crystal, symmetry, system, method, remark, result
Ti, P63/mmc, Re on Ti's site at the top of the slip by 1/3[-12-10] on (10-10), PBEsol on r2SCAN geometries, not checked against measurements; a lower structure may be missing, "E_seg at the site nearest the fault plane, negative for binding -0.436 eV; minimum segregation energy among sites near the fault, negative if attractive -0.550 eV"
"CoCp2 adsorbed on Ge(100)-(2×1), with one OH and one H on each dimer, and every OH on the same side of the row", -, "molecular adsorbate, areal density 0.78 nm⁻²", r2SCAN+rVV10, "the gap nearly closes, so it's sensitive to the cell and method", closest-contact distance between adsorbate Co and surface H atoms not bonded to each other 2.67 Å; largest change in Co-C bond length on adsorption -0.059 Å; largest change in carbon-carbon bond length on adsorption -0.024 Å
amorphous oxide of In and Zn in the atomic ratio 1:5, -, "O atom (bonded to 3 In and 1 Zn; to 2 In and 2 Zn without the defect; 2.19 Å from the defect) at interstitial H (charge -1; as a hydroxyl; nearest metals Zn at 2.4 Å, Zn at 2.4 Å, Zn at 2.6 Å, Zn at 2.8 Å and In at 2.9 Å)", HSE06 on r2SCAN geometries, "such values missed their lab check; a learned potential made the glass; it may ionize in a larger cell; metals trap two of the electrons, and in HSE06 such forms are almost never as stable as charge +1", ¹⁷O NMR quadrupolar coupling parameter C_Q 2.39 MHz
clean monoclinic HfO2(-111) surface, -, "one impact of a neutral 25 eV Ne atom, target at 0 K, bombarded at normal incidence, line of incidence 0.80 Å from O (1.2 Å below the surface) and 1.59 Å from Hf (1.2 Å below), depth zero at the highest host atom, negative on the vacuum side", r2SCAN molecular dynamics, "one trajectory, not a mean", kinetic energy (KE) of the bombarding particle after 0.8 fs 25.02 eV; kinetic energy (KE) of the bombarding particle after 5 fs 25.01 eV; kinetic energy (KE) of the bombarding particle after 9.2 fs 24.80 eV; kinetic energy (KE) of the bombarding particle after 13.5 fs 22.89 eV; kinetic energy (KE) of the bombarding particle after 18.3 fs 12.91 eV; kinetic energy (KE) of the bombarding particle after 19.4 fs 10.04 eV